{"formula": "Se4TeZn5(100) surface", "sg": "I-4m2", "case": "slab thickness = 6.2 Å", "xc": "DFT (PBE)", "mean distance to the nearest neighbour [Å]": 2.459, "distance between the film's outermost nuclei [Å]": 4.722, "shortest distance between two atoms [Å]": 2.427}
{"formula": "WS2 (tungsten disulphide)", "case": "V_S^{×} center in a sheet, 36-atom supercell", "xc": "DFT-LDA", "theoretical widest gap near the Fermi level [eV]": 1.392, "theoretical gap between filled and empty levels [eV]": 1.392}